Calculated properties

When the (010) surface of MnP-type PdGe in Pnma (3.6 Å film) is calculated with CHGNet 0.3.0 (machine-learned potential), the surface energy is 0.9 J m⁻².

When the (11-20) surface of MgCdZn2O4 in P3m1 (4.9 Å film) is calculated with SevenNet-l3i5 (machine-learned potential), the surface energy is 0.9 J m⁻².

We ran SCAN on the LiInAsCl (11-20) surface in R3m (6.3-Å-thick slab) (remark: doubtful: it includes the strain energy of another functional's geometry) and found that its surface energy is 0.5 J m⁻².

We ran PET-OMAD-S (machine-learned potential) on the C16 Zr2Ni (101) surface (8.2-Å-thick slab) and found that its surface energy is 1.8 J m⁻².

We ran PET-OMAD-S (machine-learned potential) on the alpha-diplatinum silicide (100) surface (6.0-Å-thick slab) (remark: doubtful) and found that its surface energy is 1.6 J m⁻².

We ran PBEsol on the Li2NbBiO6 (11-20) surface in R-3 (7.8-Å-thick slab) and found that its surface energy is 1.1 J m⁻².

Experimentally, Mo (Im-3m) has a mean surface energy of 1.96 J/m² (solid at melting point). We ran PW91 on the (001) surface plane of molybdenum (Mo) (4.7-Å-thick slab) (remark: doubtful: it includes the strain energy of another functional's geometry) and found that its surface energy is 3.4 J m⁻².

When the (010) surface of α-SnS in Pnma (8.1 Å film) is calculated with LDA, the surface energy is 0.6 J m⁻².